Experiment gives Al2S3 (R-3c) a density of 2.36 g/cm³ (γ). Experiment gives Al2S3 (P61) a band gap of 4.1 eV. At the HSE06 hybrid DFT level, Al2S3 (aluminium sulphide) (R-3c, no. 167) shows a calculated smallest direct band-gap energy Eg,dir of 3.72 eV, a ρ of 2.91 g/cm³ and an energy relative to competing phases of 37 meV per atom.